We ran r²SCAN on Nd2SiO5 (space group P21/c) and found that its Nd root mean square displacement (1D RMSD) at 0 K is 0.032 Å, its Si root mean square displacement (1D RMSD) at 0 K is 0.040 Å and its O root mean square displacement (1D RMSD) at 0 K is 0.057 Å.
We ran r2SCAN + SOC on n-type conduction in orthorhombic CuAlSeS (space group I212121) and found that its maximum power factor per unit relaxation time (PF/τ) for Seebeck magnitudes ≥ 100 μV/K at 300 K is 1.9 ×10¹⁰ W/(m K² s), its maximum power factor per unit relaxation time (PF/τ) for Seebeck magnitudes ≥ 100 μV/K at 600 K is 9.6 ×10¹⁰ W/(m K² s) and its maximum power factor per unit relaxation time (PF/τ) for Seebeck magnitudes ≥ 100 μV/K at 900 K is 25 ×10¹⁰ W/(m K² s).
When defect chalcopyrite CdAl2Se4 (space group I-4) is calculated with r2SCAN+rVV10 and r2SCAN, the wavenumber of the most intense infrared band is 337 cm⁻¹, the IR intensity of the most intense mode is 614 km/mol, the total integrated IR intensity is 2036 km/mol and the highest polar LO phonon frequency is 400 cm⁻¹.
We ran r2SCAN + SOC on rhombohedral Sc2Te3 (space group R-3) (remark: The undoped crystal's own electrons and holes change the coefficient by 10 μV/K or more up to 10¹⁸ per cm³ at 300 K, up to 10¹⁹ at 600 K and up to 10²⁰ at 900 K, and the second set's often at heavier doping and lower temperature too. Those values hang on the gap, and on giving electrons and holes the same relaxation time. r2SCAN usually makes a gap too narrow. HSE06 gives these bands a gap of 0.56 eV) and found that its intrinsic carrier concentration at 300 K is 5e+17 per cm³, its intrinsic carrier concentration at 600 K is 1e+19 per cm³ and its intrinsic carrier concentration at 900 K is 3.6e+19 per cm³.